Calculated properties

* reactant complex of the gas-phase insertion MoH2Cp2 + SiF2 → MoH(SiHF2)Cp2, 2S+1 = 1: r²SCAN-D4//ωB97X-D3(BJ) (remark: not checked against measurements) 298 K enthalpy referenced to the isolated reactants -59.4 kJ mol⁻¹
* the product complex of the gas-phase reaction SiCl3(CH2CH2CH3) + Si(O)(OSiH3)3 → SiCl3(CH2CH2CH2) + Si(OH)(OSiH3)3, doublet; second reactant: a molecular model of a non-bridging oxygen, which is an Si-O radical; surface modeled: silica: PW6B95-D3(BJ)//ωB97X-D3(BJ) (remark: not checked against measurements) 298 K enthalpy referenced to the isolated reactants -110.5 kJ mol⁻¹
* encounter complex in the gas-phase protolytic reaction of IrCl₃ with CH₃OH yielding Ir(CH₃O)Cl₂ and HCl, spin multiplicity 3: PBE0-D3(BJ)//ωB97X-D3(BJ) (remark: not checked against measurements; strong spin-orbit coupling is left out) 298 K enthalpy referenced to the isolated reactants -118.1 kJ mol⁻¹
* encounter complex for gas-phase conversion of HfF₄ and AlH(CH₃)₂ into HfHF₃ and Al(CH₃)₂F by ligand exchange, 2S+1 = 1: PBE0-D3(BJ)//ωB97X-D3(BJ) (remark: not checked against measurements) 298 K enthalpy referenced to the isolated reactants -86.7 kJ mol⁻¹